MgTi2Nb(110) slab in P4/mmm, no. 123, 7.0 Å thick film; r2SCAN; electronic density of states near the Fermi level (within about 0.2 eV): 1.497 states/eV per atom
Ta4IrC2 in Cmcm, no. 63, neutral tantalum vacancy (VTa) (4-fold site), 42-atom supercell; PBEsol; electronic density of states near the Fermi level (within about 0.4 eV): 0.487 states/eV per atom
RhAsP in P21/c, (100) surface, 10.9 Å film; r2SCAN; electron affinity: 5.14 eV
Tl2PdCl3Br in Amm2, no. 38, thallium-site zinc (ZnTl), 1 of 8 replaced; HSE06 (remark: doubtful: it includes the strain energy of another functional's geometry); energy of substitution: 1.81 eV
Pb4O2SBr2 in C2/m, sheet, 1 layer; HSE06; electron affinity: 3.40 eV
RhTaO4 in P2/c; r²SCAN+rVV10; calculated Eg^dir: 1.184 eV
Nb3Al2C in P4132, Ni substituting for Al, 1 in 8; r2SCAN; lattice parameter a: 7.072 Å; doped-site bond distance d_avg, averaged over the 12 nearest neighbours: 2.834 Å; atomic volume change ΔΩ/Ω0: -0.845 %
Rh4Pt(100) slab in I4/m, no. 87, 9.0 Å thick film; r²SCAN+SOC; electronic density of states near the Fermi level (within about 0.2 eV): 1.478 states/eV per atom
MgNi in P63/mmc, no. 194, neutral interstitial carbon atom (C_i), 36-atom supercell; TASK; electronic density of states near the Fermi level (within about 0.4 eV): 0.557 states/eV per atom
manganese(II) orthogermanate(010) slab in Pbam, no. 55, 4.6 Å thick film; HSE06 (remark: not the ground state; doubtful: the result may have an error that comes from the set-up or the analysis); highest spin magnetic moment among all atomic sites: 4.132 Bohr magnetons
TaW6 in I4/mmm, (100) surface, 7.9 Å film; r2SCAN; surface energy γ: 4.30 J/m²
HfRe2S3Se2Te in Cm, no. 8; LDA (remark: doubtful: it includes the strain energy of another functional's geometry); energy relative to the composition-weighted average of Hf3S3Se2Te and Re3S3Se2Te in their Cm forms: -130.2 meV per atom
Co3Cu in P4/mmm; r2SCAN (remark: doubtful: it includes the strain energy of another functional's geometry); enthalpy of formation: 0.07 eV/atom
Cd3Zn2S4Te in Imm2, no. 44, neutral zinc vacancy (VZn) (next to 2 S and 2 Te), 30-atom simulation cell, with respect to the elemental phases; r²SCAN+D4; defect formation energy: 2.48 eV
YAu4Zn3(10-10) slab in R-3m, no. 166, 6.4 Å thick film; HSE06; E_vac − EF: 4.07 eV
Hf3PdNi2Al3 in P-62m, no. 189; r²SCAN+SOC; electronic density of states near the Fermi level (within about 0.4 eV): 0.410 states/eV per atom
TiHg in P4/mmm, no. 123; r2SCAN; enthalpy of formation: -0.13 eV/atom
Y3Cu2Ga7 in C2/m, no. 12; r2SCAN; lattice parameter a: 9.388 Å; length of lattice vector b: 5.416 Å; length of lattice vector c: 8.926 Å
CaAg2SnS4 in I-42m, no. 121, neutral calcium self-interstitial (Ca_i), 32-atom supercell; r2SCAN; largest displacement of a host atom: 1.915 Å
AuAl8(110) slab in I4/mmm, no. 139, 12.0 Å thick film; PBEsol (remark: doubtful); electronic density of states near the Fermi level (within about 0.2 eV): 0.381 states/eV per atom
InGa2AlP4 in P3m1, Sn substituting for In, 1 in 4; r2SCAN; energy of substitution: 1.48 eV
SiSe in Cmc21, sheet, 2 layers; HSE06+D3 (remark: doubtful); calculated bandgap: 0.80 eV
Sr2ZrO4 in Pbam, no. 55, oxygen-site arsenic (AsO) (5-fold site), 1 of 16 replaced; AK13; M_tot per cell: 1.008 Bohr magnetons; highest spin magnetic moment among all atomic sites: 0.399 Bohr magnetons
Ca2MgIn6 in P-3m1, no. 164; r2SCAN (remark: doubtful); electronic density of states near the Fermi level (within about 0.2 eV): 0.365 states/eV per atom